Calculated properties

Compound	Case	Method	Remark	O K-edge XAS peak cross-section (1st of 2 peaks) [Mb]	O K-edge XANES peak height (absolute cross section, 2nd of 2 peaks) [Mb]
amorphous InGaZnO4 (cooled at 270 K/ps)	O atom (neighbours Ga at 1.83 Å (which has 4 O), Ga at 1.87 Å (4 O), In at 2.16 Å (5 O); 2.41 Å from the defect) at an O vacancy (charge +2; the missing O was bonded to 3 In and 1 Ga; nearest metals In at 2.2 Å, In at 2.3 Å, Ga at 2.3 Å, In at 2.7 Å and In at 3.4 Å), 1 eV broadening, energy scale calibrated to ZnO's measured peak	r²SCAN with a full core hole	not checked against measurements; a learned potential made the glass; the structure isn't a minimum in HSE06	1.26	0.38